DFT results

[a mean-field microkinetic model on rev-vdW-DF2 (worse than guessing on published processes)] thermal ALD growth of Rh on the Rh(111) surface by alternating (η5-C5H5)Rh(η4-C4H6) and H₂O₂ pulses, doses: 10 Pa for 2 s then 100 Pa for 10 s, with 5 s purges (remark: this model missed its lab check; depends on steps whose barriers are unknown; the precursor already loosens a ligand as it lands; the model has no sink for the precursor's carbon, so any that stays limits growth; self-limited growth): net Rh GPC at 200 °C = 2.6 atoms/nm², net Rh GPC at 300 °C = 2.3 atoms/nm², net Rh GPC at 400 °C = 2.5 atoms/nm²